Calculations on the (010) surface of La2NCl3 in Ibam (ending in Cl over La) with r2SCAN yield a half the trace of the surface stress tensor (tensile positive) of 0.9 N/m.